Simulation summary

Mg2Sc2Co in I4/mmm was studied in r2SCAN, where its magnetization M equals 0.22 Bohr magnetons per atom. MgPb3S3Se in Cm was studied in TASK, where its direction-averaged hole mass m_h (harmonic mean) equals 0.275 m0. the (110) CaLa3Pt2 surface in Pmc21 (13.0-Å-thick slab) was studied in HSE06, where its N(E) within ~0.2 eV of E_F equals 0.696 states/eV per atom. Within r2SCAN, lead-site silver (AgPb) in Ca5Pb3 in P63/mcm (1 of 12 replaced) (remark: doubtful) is found to have a substitutional energy of 0.92 eV. Ta7In in Cmmm was studied in optPBE-vdW, where its N(E) within ~0.4 eV of E_F equals 0.851 states/eV per atom. Within optB88-vdW, the (10-10) TaAu5 surface in P-62m (12.8-Å-thick slab) is found to have a workfunction of 5.20 eV. Within PBEsol, a neutral vacancy on the iridium sublattice (VIr) (8-fold site) in Hf4FeIr3 in I4/mmm (periodic cell with 32 atoms) (remark: doubtful) is found to have a total magnetic moment per cell of 3.63 μ_B. Within OFR2, germanium-site copper (CuGe) in A15 Mo3Ge (1 of 8 replaced) is found to have a N(E) within ~0.4 eV of E_F of 0.484 states/eV per atom.